According to LAK with a full core hole on r2SCAN geometries, an O atom (neighbours Ga at 2.01 Å (which has 5 O), In at 2.16 Å (5 O), In at 2.24 Å (4 O), In at 2.34 Å (6 O); 2.62 Å from the defect) at an O vacancy (charge +2; the missing O was bonded to 2 In and 1 Ga; nearest metals In at 2.3 Å, In at 2.4 Å, Ga at 3.3 Å, In at 3.4 Å and In at 3.6 Å) in amorphous In-Ga mixed oxide with a molar In-to-Ga ratio of 1:1 (broadened by 1 eV, energy scale aligned to the experimental peak of ZnO) (remark: such values missed their lab check; a learned potential made the glass) has an O K-edge onset energy (σ = 0.25 Mb) of 531.73 eV, a centre of gravity of the oxygen K-edge X-ray absorption spectrum over 528–548 eV of 538.14 eV, an O K-edge XAS peak position (1st of 3 peaks) of 532.9 eV, an energy position of oxygen K-edge XANES peak 2 of 3 of 539.2 eV and an O K-edge XAS peak energy E_peak (3rd of 3) of 547.2 eV. According to r2SCAN+rVV10, a neutral In atom on Si's site in clean silicon (001) 2×1 surface under an equibiaxial in-plane strain of +1.5% (lateral cell area of 2.44 nm²) (remark: this method missed its lab check; a bare dimer is flat rather than buckled in some state; may include the trapping of the dopant's carrier; on this stretched face a flat dimer may be lower) has a segregation energy from layer 9 to the surface layer, negative if favorable of -1.71 eV, a segregation energy from the ninth to the third atomic layer (between the dimer rows), negative if favourable of -0.67 eV, a segregation energy to the 4th atomic layer from the 9th, between the dimer rows (negative = energetically favored) of -0.48 eV and an energy of the atom in the sixth layer relative to the ninth layer of -0.11 eV. At the PBEsol on r2SCAN+rVV10 geometries level, a free-standing (110)-cut membrane of rutile-structured SnO2 (P42/mnm) comprising 6 cationic layers (unpassivated slab, 2×1 in-plane supercell, 1 Zn in place of Sn and 1 missing O per 43 Å², dopants in the second cation plane) (remark: not checked against measurements) shows a solution energy (taking up wurtzite ZnO and giving off rutile SnO2) of 2.040 eV per Zn and a ΔE_vac(doped) − ΔE_vac(undoped) with ΔE_vac taken as dopant-side face minus far face of -0.04 eV. At the r2SCAN with HSE06 band edges level, K on Ga's site in luzonite Ga3AlAs4 (space group P-43m) (an ordered alloy) shows a transition level ε(+/0) measured from the VBM of 0.19 eV, a transition level ε(+/0) measured down from the CBM of 1.48 eV, a transition level ε(0/-) measured from the VBM of 0.57 eV, a transition level ε(0/-) measured down from the CBM of 1.10 eV, a transition level ε(-/2-) measured from the VBM of 0.87 eV and a transition level ε(-/2-) measured down from the CBM of 0.80 eV. According to ωB97M-V//r2SCAN+rVV10, the reaction O-Mn(C5H5)* + H2O + H2O → O-Mn(OH)* + CpH + H2O (co-reactant's ligand exchange; following O-H* + MnCp2 → O-Mn(C5H5)* + CpH; the grafted Mn is bonded to one O and one OH of the surface) on α-cristobalite SiO2(101) terminated by 4.9 non-geminal single silanol groups per nm² (lateral cell area of 1.63 nm²) (remark: r2SCAN+rVV10 missed its lab check on barriers; a higher saddle may lie on the way; a second program differs on some of this step's energies; the reference surface isn't in its lowest form; the reference surface relaxed to a lower form) has a forward reaction barrier from the adsorbed state of 1.60 eV, a transition state energy with respect to the isolated reactants of -0.07 eV, an energy barrier of the reverse surface reaction, from adsorbed products of 0.88 eV and a ΔE‡_overall, largest rise from any state to a subsequent one, desorption step included of 1.88 eV. At the PBEsol on r2SCAN geometries level, an iridium substitutional on zirconium (Ir_Zr) in ZrC (zirconium carbide) (space group Fm-3m, cubic) (rich limits from the elemental reference phases or the onset of spontaneous vacancy formation, neglecting secondary compound phases) (remark: not checked against measurements) shows a defect formation energy of dissolved Ir, Zr-rich chemical potentials, bulk Ir reference of 3.59 eV and a defect formation energy of dissolved Ir, C-rich chemical potentials, bulk Ir reference of 2.63 eV. According to ωB97M-V//ωB97X-D3(BJ), the gas-phase ligand exchange Ta(CH3)3Cl2 + GeH4 → TaH(CH3)3Cl + GeH3Cl has an Eckart transmission coefficient for the highest-energy transition state at 100 °C of 1, an Eckart transmission coefficient for the highest-energy transition state at 200 °C of 1, an Eckart transmission coefficient for the highest-energy transition state at 300 °C of 1 and an Eckart transmission coefficient for the highest-energy transition state at 400 °C of 1. At the DFT (r2SCAN) level, Bi on Ta's site in ferroelectric LiTaO3 (space group R3c) shows a shortest Bi–O bond length, q = 0 of 2.05 Å, a distance of the Bi atom from the lattice site, charge 0 of 0.03 Å, a shortest Bi–O bond length, q = -2 of 2.21 Å and a distance of the Bi atom from the lattice site, charge -2 of 0.11 Å. At the r2SCAN+rVV10 level, the reaction BaCl2* → Ba vacancy + BaCl2(g) at a top Ba atom (originally bonded to 7 F) on BaF2 (111) (A = 1.48 nm² per surface cell) (remark: not checked against measurements) shows an E_des(etch product) of 5.98 eV. According to PBEsol ΔSCF on r2SCAN+rVV10 geometries, a Sn atom (in C6H18N3Sn; bonded to 3 N, and to 2 O of the surface) of the adsorbed product of the step Sn(NMe2)4 → Sn(NMe2)3* + NMe2* on clean (-111) face of HfO2 in the monoclinic phase (0.76 nm⁻² coverage) (remark: its lab check passed, but had no case like this; its calibration, in a metal, may not carry over; the product may have lower forms) has a BE(Sn 3d5/2) relative to E_vac of the surface prior to adsorption (single-line experimental calibration) of 491.87 eV. At the r2SCAN ΔSCF level, a Zn atom (with a share of the trapped electrons; neighbours O at 2.01, 2.16 and 2.20 Å; nearest metal Zn at 2.39 Å; 2.74 Å from the defect) at interstitial H (charge -1; as a hydroxyl; nearest metals Zn at 2.3 Å, Zn at 2.5 Å, Ga at 2.6 Å, Ga at 2.6 Å and Zn at 2.7 Å) in amorphous In-Ga-Zn oxide (In:Ga:Zn = 1:3:6) (remark: not checked against measurements; a learned potential made the glass; it may ionize in a larger cell; metals trap two of the electrons, and in HSE06 such forms are almost never as stable as charge +1; without the cell's charged background, about 0.2 eV higher per unit of positive charge) shows a Zn 2p binding energy relative to the average for zinc in the defect-free film of -0.14 eV. According to r2SCAN+rVV10 on rescaled rev-vdW-DF2 geometries, stepped Rh(211) with one Rh atom at a depth of 4.5 Å replaced by Mg (remark: the same calculation in rev-vdW-DF2 missed its lab check on pure metals; the slab may have a lower magnetic state) has a substitution energy of Mg for Rh relative to bulk Mg and bulk Rh of -0.59 eV.